r2SCAN+rVV10 run on Ag₃SbTe₄(201̄) surface (C2/m, no. 12) finished: work function φ = 5.06 eV
DFT-r2SCAN run on Sn₂CdMgAs₄ (I4̄, no. 82) finished: ρ_calc = 5.00 g cm⁻³, E_compound − E_competing phases = 0 meV atom⁻¹, atomisation energy per atom = 2.91 eV per atom